{"formula": "nitrided GeO2 on Ge(001)", "case": "O atom (bonded to 2 Ge at 1.75 to 1.76 Å with an angle of 120°; 5.0 Å into the amorphous GeO2 from the interface) in a stack", "xc": "PBEsol ΔSCF on HSE06 geometries", "remark": "atoms' shifts narrowly missed their lab check; one small model of the interface", "O 1s CLS vs. mean BE inside a-GeO2 [eV]": -0.13, "O 1s BE shift due to initial-state effects, relative to the average BE inside the a-GeO2 layer [eV]": -0.10, "final-state (relaxation) component of the O 1s chemical shift referenced to the mean peak position inside the amorphous GeO2 [eV]": -0.03}
{"formula": "gaseous InCl2(PH3)⁻", "case": "singlet, anion of: dichloro(phosphine)indium", "xc": "ωB97X-D3(BJ)", "ZPE correction [eV]": 0.750, "min. harmonic vib. freq. [cm⁻¹]": 41, "largest harmonic wavenumber [cm⁻¹]": 2526}
{"formula": "Ga2O3 (amorphous)", "case": "O atom (bonded to 3 Ga; 2.89 Å from the defect) at an O vacancy (charge 0; the missing O was bonded to 3 Ga; nearest metals Ga at 1.4 Å, Ga at 1.6 Å, Ga at 2.1 Å, Ga at 3.0 Å and Ga at 3.4 Å)", "xc": "HSE06 on r2SCAN geometries", "remark": "such values missed their lab check; a learned potential made the glass", "NQCC C_Q for ¹⁷O [MHz]": 5.21}
{"formula": "a bilayer of α-In2Se3-type Ga2S3 (fourfold side down) on α-In2Se3-type Ga2S3 (fourfold side up) in AcBbA BaAcB stacking", "case": "sites lettered from the bottom, anions in capitals", "xc": "HSE06 on r2SCAN+rVV10 geometries", "remark": "not checked against measurements", "VB maximum at 0.31 of the Γ-to-M segment (upper vacuum level set to zero) [eV]": -7.506, "layer-resolved VBM weight (layer 1, numbered bottom to top) [%]": 50, "layer-resolved VBM weight (layer 2, numbered bottom to top) [%]": 50, "EC(Γ) − E_vac,top [eV]": -4.853, "wavefunction weight on layer 1 from the bottom at the conduction band edge Ec [%]": 50, "wavefunction weight on layer 2 from the bottom at the conduction band edge Ec [%]": 50}